First-principles data

Task: estimate the transition-state theory on ωB97M-V//PBE0-D3(BJ) result for the gas-phase reaction MoO2(iPr-amd)2 + H2 → MoO2H(iPr-amd) + HiPr-amd (iPr-amd: N,N'-diisopropylacetamidinato) (remark: not checked against measurements).
Answer: log10(k_obs/s⁻¹) under pseudo-first-order conditions, 100 Pa co-reactant, 200 °C -13.1, log10(k_obs/s⁻¹) under pseudo-first-order conditions, 100 Pa co-reactant, 300 °C -10.2 and log10(k_obs/s⁻¹) under pseudo-first-order conditions, 100 Pa co-reactant, 400 °C -8.2

Q: What does transition-state theory on PBE0-D3(BJ) give for the gas-phase reaction Sc(OMe)3 + NH3 → Sc(NH2)(OMe)2 + MeOH (remark: not checked against measurements; the saddle lies below the separated products; the reactants first form a complex; the barrier from the reactants' complex may be much higher)?
A: The log10(k_obs/s⁻¹) under pseudo-first-order conditions, 100 Pa co-reactant, 200 °C is -0.2, the log10(k_obs/s⁻¹) under pseudo-first-order conditions, 100 Pa co-reactant, 300 °C is 1.2 and the log10(k_obs/s⁻¹) under pseudo-first-order conditions, 100 Pa co-reactant, 400 °C is 2.2.

Task: estimate the transition-state theory on PBE0-D3(BJ) result for the gas-phase reaction Al(NEtMe)3 + H2O → Al(NEtMe)2(OH) + HNEtMe (remark: not checked against measurements; the saddle lies below the separated products; the reactants first form a complex; the barrier from the reactants' complex may be much higher; at the collision or kT/h limit).
Answer: log10(k_obs/s⁻¹) under pseudo-first-order conditions, 100 Pa co-reactant, 200 °C 7.0

Q: What does transition-state theory on ωB97M-V//PBE0-D3(BJ) give for the gas-phase reaction GaH3 + HF → GaH2F + H2 (remark: not checked against measurements; the barrier from the reactants' complex may be much higher)?
A: The log10(k_obs/s⁻¹) under pseudo-first-order conditions, 100 Pa co-reactant, 200 °C is 1.6, the log10(k_obs/s⁻¹) under pseudo-first-order conditions, 100 Pa co-reactant, 300 °C is 2.0 and the log10(k_obs/s⁻¹) under pseudo-first-order conditions, 100 Pa co-reactant, 400 °C is 2.3.

Q: What does transition-state theory on PBE0-D3(BJ) give for the gas-phase reaction Hf(NEtMe)4 + NH3 → Hf(NH2)(NEtMe)3 + HNEtMe (remark: not checked against measurements; the saddle lies below the separated products; the barrier from the reactants' complex may be much higher)?
A: The log10(k_obs/s⁻¹) under pseudo-first-order conditions, 100 Pa co-reactant, 200 °C is 0.9, the log10(k_obs/s⁻¹) under pseudo-first-order conditions, 100 Pa co-reactant, 300 °C is 1.1 and the log10(k_obs/s⁻¹) under pseudo-first-order conditions, 100 Pa co-reactant, 400 °C is 1.3.

Q: What does transition-state theory on PBE0-D3(BJ) give for the gas-phase reaction As(NMe2)3 + HF → AsF(NMe2)2 + HNMe2 (remark: not checked against measurements; the reactants first form a complex; the barrier from the reactants' complex may be much higher)?
A: The log10(k_obs/s⁻¹) under pseudo-first-order conditions, 100 Pa co-reactant, 200 °C is 2.4, the log10(k_obs/s⁻¹) under pseudo-first-order conditions, 100 Pa co-reactant, 300 °C is 2.5 and the log10(k_obs/s⁻¹) under pseudo-first-order conditions, 100 Pa co-reactant, 400 °C is 2.5.

Q: What does transition-state theory on ωB97M(2)//PBE0-D3(BJ) give for the gas-phase reaction W(OEt)6 + NH3 → W(NH2)(OEt)5 + EtOH (remark: not checked against measurements; the barrier from the reactants' complex may be much higher)?
A: The log10(k_obs/s⁻¹) under pseudo-first-order conditions, 100 Pa co-reactant, 200 °C is -10.4, the log10(k_obs/s⁻¹) under pseudo-first-order conditions, 100 Pa co-reactant, 300 °C is -8.3 and the log10(k_obs/s⁻¹) under pseudo-first-order conditions, 100 Pa co-reactant, 400 °C is -6.8.

Task: estimate the transition-state theory on PBE0-D3(BJ) result for the gas-phase reaction Co(iPr-amd)2 + HF → CoF(iPr-amd) + HiPr-amd (iPr-amd: N,N'-diisopropylacetamidinato) (remark: not checked against measurements; the saddle lies below the separated products; the reactants first form a complex; the barrier from the reactants' complex may be much higher).
Answer: log10(k_obs/s⁻¹) under pseudo-first-order conditions, 100 Pa co-reactant, 200 °C 6.5, log10(k_obs/s⁻¹) under pseudo-first-order conditions, 100 Pa co-reactant, 300 °C 5.7 and log10(k_obs/s⁻¹) under pseudo-first-order conditions, 100 Pa co-reactant, 400 °C 5.1